DFT results

crystal, space group, functional, result
HfGaF₅, C2/c, DFT-r2SCAN, mean Ga Bader volume 25.5 Å3; mean Hf Bader volume 9.9 Å3; mean F Bader volume 17.0 Å3
ZnPdNiHf, I4̄m2, DFT-r2SCAN, mean Hf Bader volume 12.9 Å3; mean Ni Bader volume 14.4 Å3; mean Pd Bader volume 18.4 Å3; mean Zn Bader volume 13.2 Å3
TlSn₂P₃O₁₂, R3̄c, DFT-r2SCAN, mean Tl Bader volume 29.2 Å3; mean Sn Bader volume 9.4 Å3; mean P Bader volume 2.7 Å3; mean O Bader volume 16.0 Å3
Ga₉Pt₂Ho₃, Immm, DFT-r2SCAN, mean Ho Bader volume 16.6 Å3; mean Pt Bader volume 23.1 Å3; mean Ga Bader volume 17.4 Å3
C₆H₂₀Cl₂N₄O₄S, C2/c, r²SCAN+rVV10, mean C Bader volume 8.8 Å3; mean H Bader volume 4.8 Å3; mean O Bader volume 16.8 Å3; mean N Bader volume 10.8 Å3; mean S Bader volume 3.6 Å3; mean Cl Bader volume 30.0 Å3
SrLaGaO4, I4mm, DFT-r2SCAN, mean Sr Bader volume 15.8 Å3; mean La Bader volume 18.2 Å3; mean Ga Bader volume 6.7 Å3; mean O Bader volume 13.1 Å3
Cu₃Si, Cmcm, DFT-r2SCAN, mean Cu Bader volume 11.1 Å3; mean Si Bader volume 13.3 Å3
TiLaPO, P4/nmm, DFT-r2SCAN, mean La Bader volume 20.1 Å3; mean Ti Bader volume 12.0 Å3; mean P Bader volume 29.8 Å3; mean O Bader volume 13.7 Å3
Rh₃Sr₄O₁₀, I4/mmm, DFT-r2SCAN, mean Sr Bader volume 16.0 Å3; mean Rh Bader volume 10.2 Å3; mean O Bader volume 12.3 Å3
C₈H₁₆B₂CaN₄, Ccce, r²SCAN+rVV10, mean Ca Bader volume 12.5 Å3; mean B Bader volume 3.9 Å3; mean C Bader volume 10.3 Å3; mean N Bader volume 15.3 Å3; mean H Bader volume 8.8 Å3
Zr5ZnIn3, P63/mcm, DFT-r2SCAN, mean Zr Bader volume 17.9 Å3; mean Zn Bader volume 20.1 Å3; mean In Bader volume 28.3 Å3
Rb2RhF5, P4/mmm, DFT-r2SCAN, mean Rb Bader volume 25.4 Å3; mean Rh Bader volume 11.5 Å3; mean F Bader volume 15.2 Å3
RhTiF6, P-1, r²SCAN+U, mean Rh Bader volume 14.8 Å3; mean Ti Bader volume 6.6 Å3; mean F Bader volume 14.0 Å3
AgPt₁₂Rh₅, C2/m, DFT-r2SCAN, mean Rh Bader volume 13.6 Å3; mean Pt Bader volume 15.8 Å3; mean Ag Bader volume 13.4 Å3
Ce₂Te₇O₁₇Br₂, P2/c, DFT-r2SCAN, mean Ce Bader volume 15.4 Å3; mean Te Bader volume 19.3 Å3; mean Br Bader volume 37.9 Å3; mean O Bader volume 15.3 Å3
MnP₂, Pnnm, DFT-r2SCAN, mean Mn Bader volume 9.7 Å3; mean P Bader volume 15.5 Å3
C₄H₁₇N₈O₄PS₂, P1̄, r²SCAN+rVV10, mean C Bader volume 5.6 Å3; mean H Bader volume 3.0 Å3; mean P Bader volume 3.8 Å3; mean O Bader volume 17.3 Å3; mean N Bader volume 15.5 Å3; mean S Bader volume 28.9 Å3
Y2Au2Sn, P4/mbm, DFT-r2SCAN, mean Y Bader volume 15.5 Å3; mean Au Bader volume 28.0 Å3; mean Sn Bader volume 30.2 Å3
ScTi2NiCu2Al3, Amm2, DFT-r2SCAN, mean Sc Bader volume 10.9 Å3; mean Ti Bader volume 11.5 Å3; mean Ni Bader volume 25.4 Å3; mean Cu Bader volume 23.1 Å3; mean Al Bader volume 9.9 Å3
Sn₃ZnCs₂Se₈, P2₁2₁2₁, r²SCAN+rVV10, mean Cs Bader volume 40.1 Å3; mean Zn Bader volume 14.9 Å3; mean Sn Bader volume 20.5 Å3; mean Se Bader volume 37.1 Å3
Ba14Rh3Ag6, P3m1, DFT-r2SCAN, mean Ba Bader volume 36.4 Å3; mean Rh Bader volume 44.3 Å3; mean Ag Bader volume 48.9 Å3
Ba3LaRhO6, R-3c, DFT-r2SCAN, mean Ba Bader volume 23.2 Å3; mean La Bader volume 19.1 Å3; mean Rh Bader volume 12.0 Å3; mean O Bader volume 14.0 Å3
AuPdZrHf, P4mm, DFT-r2SCAN, mean Hf Bader volume 16.7 Å3; mean Zr Bader volume 16.6 Å3; mean Pd Bader volume 19.8 Å3; mean Au Bader volume 22.3 Å3
Nb₅O₉, P1̄, DFT-r2SCAN, mean Nb Bader volume 10.8 Å3; mean O Bader volume 12.5 Å3
TbH₂Br, R3̄m, r²SCAN+rVV10, mean Tb Bader volume 15.1 Å3; mean H Bader volume 7.6 Å3; mean Br Bader volume 32.4 Å3
Be₃AuIr₂, P4/mmm, DFT-r2SCAN, mean Ir Bader volume 21.4 Å3; mean Au Bader volume 20.2 Å3; mean Be Bader volume 1.9 Å3
YRuCuSi2, I-4m2, DFT-r2SCAN, mean Y Bader volume 14.7 Å3; mean Ru Bader volume 19.8 Å3; mean Cu Bader volume 13.4 Å3; mean Si Bader volume 15.9 Å3
K5OIBr2, Immm, r²SCAN+rVV10, mean K Bader volume 22.2 Å3; mean O Bader volume 20.0 Å3; mean I Bader volume 63.5 Å3; mean Br Bader volume 47.8 Å3
GaNi₆Ti, P4/mmm, DFT-r2SCAN, mean Ti Bader volume 8.8 Å3; mean Ni Bader volume 11.6 Å3; mean Ga Bader volume 11.0 Å3
PdMg₂, Fd3̄m, DFT-r2SCAN, mean Mg Bader volume 7.5 Å3; mean Pd Bader volume 39.5 Å3
ZnAuCuMn, F4̄3m, DFT-r2SCAN, mean Mn Bader volume 11.3 Å3; mean Cu Bader volume 13.6 Å3; mean Au Bader volume 21.0 Å3; mean Zn Bader volume 12.2 Å3
PtPd₄Ti, Cmmm, DFT-r2SCAN, mean Ti Bader volume 9.2 Å3; mean Pd Bader volume 15.6 Å3; mean Pt Bader volume 17.9 Å3